Simulation summary

pristine (110) facet of Ta, ordered monolayer of the phosphonic acid C10H6F17O3P (R-PO(OH)2 → RPO3H* + ½ H2, R = 1H,1H,2H,2H-perfluorodecyl), 2.61 molecules per nm², 1 per cell by BEEF-vdW on rev-vdW-DF2 geometries (remark: this kind of calculation missed its lab check; such changes were mostly too negative) => change in work function on coating -0.93 eV
pristine (111) facet of Ag, ordered monolayer of the phosphonic acid C18H39O3P (R-PO(OH)2 → RPO3H* + ½ H2, R = octadecyl), 3.97 molecules per nm², 2 per cell by optB88-vdW on rev-vdW-DF2 geometries (remark: this kind of calculation missed its lab check; such changes were mostly too negative; noisy by about 0.05 eV) => change in work function on coating -0.57 eV
pristine (110) facet of Mo, ordered monolayer of the carboxylic acid C12H24O2 (R-COOH → RCOO* + ½ H2, R = undecyl), 3.58 molecules per nm², 1 per cell by rev-vdW-DF2 (remark: this kind of calculation missed its lab check; such changes were mostly too negative; a carboxylate has bent over, and binds through its carbon too) => change in work function on coating -0.89 eV
bare monoclinic HfO2(-111), ordered monolayer of the alcohol C10H5F17O (R-OH → RO* + H*, R = 1H,1H,2H,2H-perfluorodecyl, H* on a surface anion), 3.44 molecules per nm², 3 per cell by BEEF-vdW on rev-vdW-DF2 geometries (remark: this kind of calculation missed its lab check; such changes were mostly too negative; protons moved, so the layer isn't quite the equation's product) => change in work function on coating (the step in the vacuum level, with no band bending) 0.18 eV
clean (001) surface of monoclinic WO3, ordered monolayer of the carboxylic acid C5H10O2 (R-COOH → RCOO* + H*, R = butyl, H* on a surface anion), 1.84 molecules per nm², 1 per cell by optB88-vdW on rev-vdW-DF2 geometries (remark: this kind of calculation missed its lab check; such changes were mostly too negative; protons moved, so the layer isn't quite the equation's product) => change in work function on coating (the step in the vacuum level, with no band bending) -1.42 eV
pristine (110) facet of W, ordered monolayer of the alkyne C8H6 (R-C≡CH → RCC* + ½ H2, R = phenyl), 3.54 molecules per nm², 1 per cell by BEEF-vdW on rev-vdW-DF2 geometries (remark: this kind of calculation missed its lab check; such changes were mostly too negative) => change in work function on coating -0.87 eV
α-quartz SiO2(0001) with a surface concentration of geminal silanols of 9.7 × 10¹⁴ cm⁻², ordered monolayer of the silanetriol C4H12O3Si (O-H* + R-Si(OH)3 → O-Si(OH)2R* + H2O, R = butyl), 4.87 molecules per nm², 1 per cell by optB88-vdW on rev-vdW-DF2 geometries (remark: this kind of calculation missed its lab check; such changes were mostly too negative; the silanes aren't cross-linked; includes a rearrangement of the surface) => change in work function on coating (the step in the vacuum level, with no band bending) -1.43 eV
bare Co(0001), ordered monolayer of the sulfonic acid C12H26O3S (R-SO3H → RSO3* + ½ H2, R = dodecyl), 3.17 molecules per nm², 1 per cell by BEEF-vdW on rev-vdW-DF2 geometries (remark: this kind of calculation missed its lab check; such changes were mostly too negative) => change in work function on coating 0.05 eV
pristine (100) facet of Cu, ordered monolayer of the sulfonic acid C12H26O3S (R-SO3H → RSO3* + ½ H2, R = dodecyl), 4.51 molecules per nm², 2 per cell by r2SCAN+rVV10 on rev-vdW-DF2 geometries (remark: this kind of calculation missed its lab check; such changes were mostly too negative) => change in work function on coating -1.19 eV
pristine α-Al2O3(0001), ordered monolayer of the thiol C6H5F9S (R-SH → RS* + H*, R = 1H,1H,2H,2H-perfluorohexyl, H* on a surface anion), 2.04 molecules per nm², 2 per cell by r2SCAN+rVV10 on rev-vdW-DF2 geometries (remark: this kind of calculation missed its lab check; such changes were mostly too negative) => change in work function on coating (the step in the vacuum level, with no band bending) 0.24 eV
hydrogen-terminated silicon (111) surface with a single hydrogen atom on every outermost silicon atom, ordered monolayer of the alkene C20H40 (Si-H* + R-CH=CH2 → Si-CH2CH2R*, R = octadecyl), 3.91 molecules per nm², 2 per cell by r2SCAN+rVV10 on rev-vdW-DF2 geometries (remark: this kind of calculation missed its lab check; such changes were mostly too negative) => change in work function on coating (the step in the vacuum level, with no band bending) -0.75 eV
pristine anatase TiO2(101), ordered monolayer of the sulfonic acid C6H6O3S (R-SO3H → RSO3* + H*, R = phenyl, H* on a surface anion), 5.17 molecules per nm², 2 per cell by BEEF-vdW on rev-vdW-DF2 geometries (remark: this kind of calculation missed its lab check; such changes were mostly too negative) => change in work function on coating (the step in the vacuum level, with no band bending) -1.27 eV
bare wurtzite ZnO(10-10), ordered monolayer of the phosphonic acid C4H11O3P (R-PO(OH)2 → RPO3H* + H*, R = butyl, H* on a surface anion), 2.98 molecules per nm², 1 per cell by rev-vdW-DF2 (remark: this kind of calculation missed its lab check; such changes were mostly too negative) => change in work function on coating (the step in the vacuum level, with no band bending) -0.52 eV
bare Cu2O(111), ordered monolayer of C6H6O (R-OH → RO* + H*, R = phenyl, H* on a surface anion), 3.23 molecules per nm², 1 per cell by optB88-vdW on rev-vdW-DF2 geometries (remark: this kind of calculation missed its lab check; such changes were mostly too negative; a non-stoichiometric surface may be more stable; includes a rearrangement of the surface) => change in work function on coating (the step in the vacuum level, with no band bending) -0.20 eV
pristine (111) facet of Au, ordered monolayer of the thiol C18H38S (R-SH → RS* + ½ H2, R = octadecyl), 3.92 molecules per nm², 2 per cell by rev-vdW-DF2 (remark: this kind of calculation missed its lab check; without the metal adatoms that real thiolates bind; such changes were mostly too negative; without the herringbone reconstruction) => change in work function on coating -1.46 eV
pristine (0001) facet of Ru, ordered monolayer of the thiol C11H25NS (R-SH → RS* + ½ H2, R = 11-aminoundecyl), 3.97 molecules per nm², 1 per cell by optB88-vdW on rev-vdW-DF2 geometries (remark: this kind of calculation missed its lab check; such changes were mostly too negative; noisy by about 0.05 eV) => change in work function on coating -3.11 eV
clean (-111) surface of monoclinic ZrO2, ordered monolayer of the carboxylic acid C11H5F17O2 (R-COOH → RCOO* + H*, R = 1H,1H,2H,2H-perfluorodecyl, H* on a surface anion), 2.25 molecules per nm², 1 per cell by BEEF-vdW on rev-vdW-DF2 geometries (remark: this kind of calculation missed its lab check; such changes were mostly too negative) => change in work function on coating (the step in the vacuum level, with no band bending) 0.20 eV
pristine AlN(10-10), ordered monolayer of the thiol C8H18S (R-SH → RS* + H*, R = octyl, H* on a surface anion), 2.59 molecules per nm², 2 per cell by BEEF-vdW on rev-vdW-DF2 geometries (remark: this kind of calculation missed its lab check; such changes were mostly too negative) => change in work function on coating (the step in the vacuum level, with no band bending) -0.64 eV
4H-SiC(0001), with one OH on each top Si atom, ordered monolayer of the aminosilane C22H49NSi (O-H* + R-SiMe2(NMe2) → O-SiMe2R* + HNMe2, R = octadecyl), 3.05 molecules per nm², 1 per cell by rev-vdW-DF2 (remark: this kind of calculation missed its lab check; on the hexagonally stacked one of this polytype's two terraces; such changes were mostly too negative) => change in work function on coating (the step in the vacuum level, with no band bending) -0.45 eV